Computed values

PBEsol on r2SCAN+rVV10 geometries gives an isolated TiO2(001) slab of 6 cation layers cleaved from bulk anatase (I41/amd) (2×2 cell, with 1 × (O replaced by 2 F) on each face per 57 Å² cell) (remark: not checked against measurements; these methods wrongly put other TiO2 phases below rutile) an energy relative to the bulk rutile (P42/mnm) phase and free HF and H2O at 0 K of 88.5 meV per cation and a bulk energy of the corresponding polymorph with respect to rutile (P42/mnm) of -63.4 meV per cation.